{"formula": "GaN", "case": "complex formed by Cd replacing Ga and a N vacancy defect, charge +1, spin 1/2, about Cs symmetry, nucleus: Ga with 4 N at 1.93 to 1.99 Å, 6.23 Å from the atom with the most spin, mean of 2 alike", "xc": "r2SCAN on HSE06 geometries", "remark": "this charge is never the stable one", "⁶⁹Ga nuclear quadrupole coupling eQV_zz/h [MHz]": 12.4, "integrated spin magnetization in the atom's Voronoi volume [electrons]": 0.004}
{"formula": "β-Ga₂O₃", "case": "Tc replacing Ga, charge +1, spin 3/2, on the Ga site with 6 O at a mean 2.00 Å, about Cs symmetry, nucleus: Ga with 4 O at 1.82 to 1.86 Å, 3.38 Å from the atom with the most spin, mean of 2 alike, the higher in isotropic coupling's size of 2 such", "xc": "HSE06", "⁶⁹Ga nuclear quadrupole coupling eQV_zz/h [MHz]": 17.0, "nuclear quadrupole coupling asymmetry η": 0.01, "integrated spin magnetization in the atom's Voronoi volume [electrons]": 0.006, "atomic s spin population ρs (PAW sphere) [electrons]": 0.003, "integrated p spin density inside the atomic PAW sphere [electrons]": 0.004, "integrated d spin density inside the atomic PAW sphere [electrons]": 0.002}